BaSiN2 (I-42d, tetragonal) by DFT-HSE06 => lowest optical phonon at the zone centre (negative if imaginary) 87.63 cm⁻¹
TiAg2Se3 (Imm2, orthorhombic) by MACE-MPA-0 (machine-learned potential) => lowest optical phonon at the zone centre (negative if imaginary) 37.67 cm⁻¹
AlRu3Ti4 (P4/mmm, tetragonal) by DFT-PBEsol => lowest optical phonon at the zone centre (negative if imaginary) 91.39 cm⁻¹, resistivity from phonons at 300 K (in the basal plane) 50.23 μΩ cm, resistivity from phonons at 300 K (along c) 89.37 μΩ cm, electron-phonon coupling constant λ 0.403, electrons' mean free path at 300 K 5.443 nm
Ag7Si (Fm-3m, cubic) by DFT-PBEsol => lowest optical phonon at the zone centre (negative if imaginary) 19.56 cm⁻¹